{"formula": "amorphous In-Ga-Zn oxide (In:Ga:Zn = 1:3:2)", "case": "In atom (neighbours O at 2.04, 2.10, 2.14, 2.15 and 2.23 Å; nearest metal Ga at 3.01 Å; 4.62 Å from the defect) at an O vacancy (charge +1; the missing O was bonded to 1 In and 2 Ga; nearest metals Ga at 1.8 Å, Ga at 1.8 Å, In at 2.5 Å, Ga at 3.0 Å and Zn at 3.2 Å)", "xc": "HSE06 on r²SCAN geometries", "remark": "a learned potential made the glass; this form is never the stable one in HSE06", "integrated s spin density within the atom's PAW sphere [electrons]": 0.001, "p component of the local spin magnetization in the PAW sphere [electrons]": 0.001, "d-projected spin population within the atomic PAW sphere [electrons]": 0.001}
{"formula": "a-InGaZnO (In:Ga:Zn = 2:2:1)", "case": "O atom (bonded to 2 In and 1 Ga at 1.81 to 2.13 Å) (the higher in coupling of 2 such), sample 3, generated by quenching, no defect introduced", "xc": "r²SCAN", "remark": "such values missed their lab check; a learned potential made the glass", "C_Q(¹⁷O) [MHz]": 5.75, "EFG asymmetry parameter η": 0.30}
{"formula": "amorphous InGaZnO₄ quenched at 3 K/ps", "case": "O atom (bonded to 1 In and 2 Ga; 2.63 Å from the defect) at an O vacancy holding two H (charge 0; as two H on metals; the missing O was bonded to 2 In and 1 Ga; nearest metals Ga at 1.9 Å, In at 2.0 Å, In at 2.5 Å, Zn at 3.1 Å and Ga at 3.4 Å)", "xc": "r²SCAN", "remark": "such values missed their lab check; a learned potential made the glass", "C_Q(¹⁷O) [MHz]": 5.37, "EFG asymmetry parameter η": 0.49}
{"formula": "amorphous In-Ga-Zn oxide (In:Ga:Zn = 5:1:3)", "case": "H atom (neighbours In at 1.76 Å (which has 5 O), Ga at 2.04 Å (4 O); nearest O at 2.49 and 2.54 Å) at interstitial H (charge -1; as H on metal; nearest metals In at 1.8 Å, Ga at 2.0 Å, Ga at 2.6 Å, Zn at 2.8 Å and In at 3.4 Å)", "xc": "r²SCAN", "remark": "such values missed their lab check, which had only other elements; a learned potential made the glass; usually not the lowest form at this charge", "²H C_Q [MHz]": 0.063, "EFG asymmetry parameter η": 0.20}
{"formula": "gas-phase reaction e + YOBr → YO + Br⁺ + 2e", "xc": "r²SCAN-D4//ωB97X-D3(BJ)", "remark": "not checked against measurements", "0 K thermochemical limit for the reaction [eV]": 15.99}
{"formula": "OH-terminated amorphous HfO₂ (6.7 OH nm⁻²)", "case": "reaction O-H* + HfCp2Me2 → O-Hf(C5H5)Me2* + CpH (HfCp2Me2 = bis(cyclopentadienyl)dimethylhafnium) at a full inhibitor layer of trimethoxy(propyl)silane (bound by Si(nPr)(OMe)3 + H* → SiC5H13O2* + CH4O; 2.5 per nm²), less one molecule per cell,, A = 1.19 nm² per cell", "xc": "rev-vdW-DF2//r²SCAN+rVV10", "remark": "not checked against measurements; one patch of a glass that a learned potential made", "reaction energy before product desorption, relative to the separated reactants [eV]": 0.04, "reaction energy between isolated reactants and isolated products [eV]": 0.26}
{"formula": "antipolar Pbca phase of HfO₂ with Al substituted on 6.25% of the cation sites and 1.56% of the O sites vacant for charge compensation", "case": "lattice-matched to the polar phase's (001) plane under -1% biaxial strain, own minimum-energy orientation, cation disorder from a single Hf₃₀Al₂O₆₃ SQS", "xc": "HSE06 on r²SCAN+rVV10 geometries", "remark": "not checked against measurements", "computed band gap E_g (counting any defect levels) [eV]": 5.35}
{"formula": "decomposition step of surface-bound cyclic CCCH₂CH₂CCHCH₂CH to cyclic CCCH₂CHCCHCH₂CH plus adsorbed H on Ir(111)", "xc": "rev-vdW-DF2", "carbon-hydrogen distance in the activated complex (bond being broken) [Å]": 1.55, "absolute value of the transition-state imaginary frequency, frozen slab [1/cm]": 779, "net charge on the adsorbate at the saddle point (Bader partitioning) [e]": -0.49, "E_ZPE(TS) − E_ZPE(IS) [eV]": -0.15}
{"formula": "Pd (palladium)", "sg": "Fm3̄m, No. 225", "case": "N interstitial (Nᵢ), energetically most favorable site, N supplied by NH₃ precursor, H₂ given off", "xc": "r²SCAN+rVV10 on rescaled r²SCAN geometries", "remark": "the same calculation in r2SCAN missed its lab check on heats of solution; run without spin, though r2SCAN would give the crystal moments", "solution energy without ZPE correction [eV]": 2.19, "solution energy E_sol with r²SCAN ZPE [eV]": 1.75}
{"formula": "a-InGaZnO (In:Ga:Zn = 3:1:1)", "case": "O atom (neighbours In at 2.09 Å (which has 5 O), In at 2.12 Å (5 O), In at 2.12 Å (5 O); 2.35 Å from the defect) at an O vacancy (charge 0; the missing O was bonded to 3 In and 1 Ga; nearest metals In at 1.7 Å, Ga at 1.7 Å, In at 2.6 Å, In at 2.8 Å and In at 3.5 Å), broadening of 1 eV, energy axis shifted so the ZnO peak matches experiment", "xc": "r²SCAN with a full core hole", "remark": "not checked against measurements; a learned potential made the glass", "O K-edge σ_abs at peak 1 of 3 [Mb]": 1.10, "O K-edge XAS peak cross-section (peak 2 of 3) [Mb]": 0.59, "O K-edge absorption cross section at the 3rd of 3 peaks [Mb]": 0.57}
{"formula": "aqueous cleavage of the Si-O bond of SiF-O at a corner of the cage Si4O6, whose other corners bear H (a cluster model of SiO2) by acid hydrolysis with H3O⁺", "case": "3 added explicit waters, c(etchant) = 1 mol/L, along the associative path", "xc": "r²SCAN-D4/SMD//B3LYP-D4", "remark": "this method missed its lab check; probably too high, as the hydronium must stay beside the bond", "Gibbs free energy of association of the separated reactants into the reactant complex at 25 °C [kJ mol⁻¹]": 36.2, "Gibbs energy of activation for TS1 measured from the separated reactants (Si-O formation and H transfer, 25 °C) [kJ mol⁻¹]": 55.5, "Gibbs free energy at 25 °C of adduct intermediate Int1 referenced to the infinitely separated reactants [kJ mol⁻¹]": 48.7, "free energy of the second transition state (Si–O bond formation and hydrogen transfer) with respect to the isolated reactants at 25 °C [kJ mol⁻¹]": 59.7, "relative Gibbs energy of the adduct INT2 (25 °C, separated reactants as zero) [kJ mol⁻¹]": 45.6, "Gibbs free energy of TS3 (H transfer) relative to the separated reactants at 25 °C [kJ mol⁻¹]": 47.2}
{"formula": "bare W(110)", "case": "reaction [C2H3O2]* + Hf(NMe2)4 → NMe2* + [C2H3O2]Hf(NMe2)3* (Hf(NMe2)4 = tetrakis(dimethylamido)hafnium) at a full inhibitor layer of acetic acid (bound by AcOH → C2H3O2* + ½ H2; 7.4 per nm²), less one molecule per cell,, 1.48 nm² cell", "xc": "optB88-vdW//r²SCAN+rVV10", "remark": "not checked against measurements; from a constrained structure, not a true saddle", "TS energy relative to separated reactants [eV]": 4.70, "reaction barrier from the adsorbed state [eV]": 5.41}
{"formula": "SiI₃CH₂CHCH₂* → CH₂CHCH₂* + SiI₃* reaction on silicon-terminated IrSi(011) (axes b < a < c)", "xc": "harmonic transition-state theory on optB88-vdW//rev-vdW-DF2", "remark": "the same calculation in rev-vdW-DF2 missed its lab check on barriers", "log10(k_1/s⁻¹), forward step, T = 200 °C": 6.2, "log10(k_1/s⁻¹), forward step, T = 300 °C": 7.5, "log10(k_1/s⁻¹), forward step, T = 400 °C": 8.5, "log10(k_rev/s⁻¹) at 300 °C, per site at unit coverages": -5.4, "reactive sticking coefficient at 300 °C (log10)": -0.3}
{"formula": "reaction Sc(MeCp)3(g) + 3 Al(CH3)3(g) → Al3Sc(s) + 9/2 cyclo[C(CH2)CHCHCHCH](g) + 21/2 H2(g)", "xc": "ωB97M(2) with measured sublimation enthalpies and rev-vdW-DF2's formation energy of the solid", "remark": "the same calculation in ωB97M-V missed its lab check", "enthalpy of reaction at 298 K [eV]": 11.14}
{"formula": "gas-phase dissociation AuMe(N2)⁺ → AuMe + N2⁺", "xc": "ωB97M-V//ωB97X-D3(BJ)", "remark": "not checked against measurements; unsure, as CCSD(T) disagrees", "reaction energy for dissociation at 0 K [eV]": 7.54}
{"formula": "AlH2(hfac) adsorbed on Rh(111)", "case": "hfac: hexafluoroacetylacetonate", "xc": "optB88-vdW//rev-vdW-DF2", "remark": "the same calculation in rev-vdW-DF2 missed its lab check; some starts fell apart, so it may be short-lived", "E_ad (negative = bound) [eV]": -2.99, "formation energy w.r.t. Al(s) + H₂O(g) + CH₄(g) + HF(g) + H₂(g) [eV]": 5.32}